Task: estimate the r2SCAN+rVV10 result for orthorhombic ZrTaSi (Fmmm) (partner: Zn(0001)).
Answer: work of adhesion to Zn(0001) by r2SCAN+rVV10 3.86 J/m² and wetting ratio with Zn(0001) by r2SCAN+rVV10 3.24